DFT results

- diamond cubic Si, zinc-vacancy complex, charge -1, spin 1/2, about Cs symmetry, nucleus: Si with 3 Si at 2.36 to 2.41 Å and 1 Zn at 2.76 Å, 3.62 Å from the atom with the most spin, mean of 2 alike: hybrid DFT (HSE06) Voronoi atomic spin population ρ 0.053 electrons, spin-up minus spin-down s occupation in the atom's PAW sphere 0.007 electrons, l = 1 component of the spin population in the atom's PAW sphere 0.018 electrons
- 4H-SiC, carbon interstitial paired with boron at the silicon position, 4H polytype, charge 0, spin 1/2, on the hexagonal site of Si, about Cs symmetry, nucleus: C with 1 B at 1.58 Å and 3 Si at 1.86 to 1.95 Å, 2.49 Å from the atom with the most spin, mean of 2 alike: r2SCAN on HSE06 geometries Voronoi atomic spin population ρ 0.036 electrons
- HfO2 in Pca21, vacancy of O next to a vacancy of O, charge -1, spin 1/2, on the O site with 4 Hf at a mean 2.18 Å and the O site with 4 Hf at a mean 2.18 Å, about C1 symmetry, nucleus: Hf with 7 O at 2.03 to 2.26 Å, 3.48 Å from the atom with the most spin: r2SCAN on HSE06 geometries (remark: this charge is never the stable one; the electron may be partly the host's own) Voronoi atomic spin population ρ 0.012 electrons